Simulation summary

SiBrCH3* → CH3* + SiBr* on the Si-terminated C49-TiSi2(021) surface (a < c < b) by harmonic transition-state theory on RPBE//rev-vdW-DF2 -> log10 of the forward rate constant in s⁻¹ (200 °C) -1.4, log10 of the forward rate constant in s⁻¹ (300 °C) 1.1, log10 of the forward rate constant in s⁻¹ (400 °C) 2.8, log10 of the backward rate constant in s⁻¹ (300 °C, per site at unit coverages) -1.8
the reaction SiF(CH3)2* → Si(CH3)2* + F* on Mo(110) by harmonic transition-state theory on r²SCAN+rVV10//rev-vdW-DF2 (remark: the same calculation in rev-vdW-DF2 missed its lab check on barriers) -> log10 of the forward rate constant in s⁻¹ (200 °C) 7.6, log10 of the forward rate constant in s⁻¹ (300 °C) 8.6, log10 of the forward rate constant in s⁻¹ (400 °C) 9.3, log10 of the backward rate constant in s⁻¹ (300 °C, per site at unit coverages) 8.1
reaction RuO(Cp)* → RuO* + (Cp)* on Ru(0001) by harmonic transition-state theory on RPBE//rev-vdW-DF2 (remark: only an estimate, as no saddle converged) -> log10 of the forward rate constant in s⁻¹ (200 °C) -1.1, log10 of the forward rate constant in s⁻¹ (300 °C) 1.3, log10 of the forward rate constant in s⁻¹ (400 °C) 3.0, log10 of the backward rate constant in s⁻¹ (300 °C, per site at unit coverages) 1.2
cyclo[C(CH2CH3)(SiI2)CHCHCHCH]* → cyclo[C(CH2CH3)(SiI)CHCHCHCH]* + I* on the Si-terminated (111) surface of CoSi2 by harmonic transition-state theory on rev-vdW-DF2 (remark: this method missed its lab check on barriers; the saddle has no imaginary mode on a rigid slab) -> log10 of the forward rate constant in s⁻¹ (200 °C) 12.3, log10 of the forward rate constant in s⁻¹ (300 °C) 12.3, log10 of the forward rate constant in s⁻¹ (400 °C) 12.3, log10 of the backward rate constant in s⁻¹ (300 °C, per site at unit coverages) 8.2
the reaction AlH(CH3)2* + CuI* → AlH(CH3)2I* + Cu* on Al-terminated θ-CuAl2(001) by harmonic transition-state theory on optB88-vdW//rev-vdW-DF2 (remark: the same calculation in rev-vdW-DF2 missed its lab check on barriers; the surface itself rearranges) -> log10 of the forward rate constant in s⁻¹ (200 °C, per site at unit coverages) 5.6, log10 of the forward rate constant in s⁻¹ (300 °C, per site at unit coverages) 6.7, log10 of the forward rate constant in s⁻¹ (400 °C, per site at unit coverages) 7.4, log10 of the backward rate constant in s⁻¹ (300 °C, per site at unit coverages) 8.6
the reaction Si3H8* → SiH3SiHSiH3* + H* on Co/Si-terminated CoSi(100) by harmonic transition-state theory on optB88-vdW//rev-vdW-DF2 (remark: the same calculation in rev-vdW-DF2 missed its lab check on barriers; an adsorbate has partly split; it probably has a faster way to split; no saddle was found on the path) -> log10 of the forward rate constant in s⁻¹ (200 °C) 10.7, log10 of the forward rate constant in s⁻¹ (300 °C) 11.3, log10 of the forward rate constant in s⁻¹ (400 °C) 11.8
reaction NiCp2* + O* → Ni(cyclo[CCHCHCHCH])(Cp)* + OH* on Ni(111) by harmonic transition-state theory on rev-vdW-DF2 (remark: this method missed its lab check on barriers) -> log10 of the forward rate constant in s⁻¹ (200 °C, per site at unit coverages) 2.5, log10 of the forward rate constant in s⁻¹ (300 °C, per site at unit coverages) 4.2, log10 of the forward rate constant in s⁻¹ (400 °C, per site at unit coverages) 5.5, log10 of the backward rate constant in s⁻¹ (300 °C, per site at unit coverages) -9.4
the reaction CHCHC* → C2H2* + C* on Mo/N-terminated β-Mo2N(001) by harmonic transition-state theory on RPBE//rev-vdW-DF2 (remark: the surface itself rearranges) -> log10 of the forward rate constant in s⁻¹ (200 °C) 6.1, log10 of the forward rate constant in s⁻¹ (300 °C) 7.2, log10 of the forward rate constant in s⁻¹ (400 °C) 8.1, log10 of the backward rate constant in s⁻¹ (300 °C, per site at unit coverages) -0.2